Calculated properties

A Mo atom (bonded to 2 O and 2 Cl, and to O of the surface) of intact adsorbed MoO2Cl2 on bare hexagonal La2O3(0001) (coverage 0.83 per nm²) was studied in r2SCAN+rVV10, where its bond length Mo-O equals 1.72 Å, its shortest bond length Mo-Cl equals 2.31 Å, its longest bond length Mo-Cl equals 2.45 Å, its bond length Mo-O (to the surface) equals 1.90 Å and its height above the adsorbate-free surface's top heavy atom equals 2.1 Å.